Task: estimate the r2SCAN+rVV10 result for a surface O atom (bonded to Ge, and to Al of the adsorbate; 0.1 Å above the adsorbate-free surface's top heavy atom) beside the adsorbed product of the step O-H* + AlCl3 → O-AlCl2* + HCl on Ge(100)-(2×1) with every dimer capped by one OH and one H, the OH groups aligned on one side of the row (surface coverage 0.78 nm⁻²) (remark: the product may have lower forms).
Answer: bonded O–Ge distance 1.76 Å and r(O_surf–Al_ads) 1.72 Å